With LAK, we obtain for ordered Ba<sub>0.5</sub>Sr<sub>0.5</sub>ZrO<sub>3</sub> (space group P4/mmm) (remark: doubtful: it includes the strain energy of another functional's geometry) a heat of formation of -3.62 eV/atom. With WC, we obtain for NiAgCuAl (space group F-43m) (remark: doubtful: it includes the strain energy of another functional's geometry) a heat of formation of -0.08 eV/atom.